First-principles data

TiRuO4 (space group P-421m), +0.5% uniaxial strain along [001] by PBE => volume 10.7 Å³/atom
GaAlCs2S4 (space group C2), +2.4% biaxial strain in the (001) plane, other dimensions held by PBEsol => electron effective mass 0.36 m_e
Ni6PtFe (space group Pmm2) by r2SCAN (remark: doubtful: it includes the strain energy of another functional's geometry) => formation energy -0.06 eV/atom
AlCuNiAg (space group P4mm) by PBE => calculated band gap 0.00 eV